Simulation summary

InP (#216), lattice P atom given an initial recoil energy, single 10.9 eV recoil event, 4 In nearest neighbours, 144-atom supercell at 0 K, initial velocity ~3° from [100] and 52° from the vector to one of those neighbours, aimed to miss the In atom 4.5 Å ahead by 1.9 Å by r2SCAN molecular dynamics -> PKA displacement magnitude Δr(t = 38.62 fs) 2.32 angstrom, PKA displacement magnitude Δr(t = 58.64 fs) 3.08 angstrom, PKA displacement magnitude Δr(t = 88.5 fs) 3.51 angstrom, PKA displacement magnitude Δr(t = 130.24 fs) 3.90 angstrom, PKA displacement magnitude Δr(t = 192.85 fs) 4.30 angstrom, PKA displacement magnitude Δr(t = 291.98 fs) 4.36 angstrom
GaSb (#216), lattice Sb atom given an initial recoil energy, single 11.9 eV recoil along [0.32 -0.48 1] in a 144-atom cell at 0 K, 4-fold Ga coordination, launched 26° from the vector to a bonded neighbour, initial line of flight passing 1.2 Å from the Ga atom 2.4 Å ahead by r2SCAN molecular dynamics -> PKA displacement magnitude Δr(t = 861.16 fs) 0.45 angstrom, PKA displacement magnitude Δr(t = 1288.66 fs) 0.79 angstrom
Sb2Te3, lattice Te atom given an initial recoil energy, tetradymite, 140-atom cell, T = 0 K, lattice relaxed with r2SCAN+rVV10, knock-on atom with 3 Sb neighbours, launched along [0.09 0.91 -1 0.08], 16° from pointing straight at a bonded neighbour, 0.8 Å miss distance from the Sb atom 2.9 Å ahead, one MD trajectory, recoil energy 17.2 eV by r2SCAN molecular dynamics -> PKA displacement magnitude Δr(t = 80.04 fs) 1.86 angstrom, PKA displacement magnitude Δr(t = 117.18 fs) 2.23 angstrom, PKA displacement magnitude Δr(t = 177.42 fs) 2.67 angstrom, PKA displacement magnitude Δr(t = 265.59 fs) 2.86 angstrom, PKA displacement magnitude Δr(t = 393.09 fs) 2.45 angstrom, PKA displacement magnitude Δr(t = 588.09 fs) 1.41 angstrom
InGaZnO4, lattice O atom given an initial recoil energy, layered Ga/Zn-ordered phase, axes b < a < c, first shell 2 Ga and 2 Zn, N = 182, 0 K, initial velocity along [0.54 1 0.46], 52° from the nearest neighbour bond, In atom 4.6 Å along the track at 1.1 Å impact parameter, one trajectory, recoil energy 14.3 eV by r2SCAN molecular dynamics (remark: may be off, as a trajectory didn't conserve energy well) -> PKA displacement magnitude Δr(t = 2.57 fs) 0.33 angstrom, PKA displacement magnitude Δr(t = 4.29 fs) 0.55 angstrom, PKA displacement magnitude Δr(t = 6.03 fs) 0.76 angstrom, PKA displacement magnitude Δr(t = 8.78 fs) 1.07 angstrom, PKA displacement magnitude Δr(t = 12.74 fs) 1.48 angstrom, PKA displacement magnitude Δr(t = 19.26 fs) 2.08 angstrom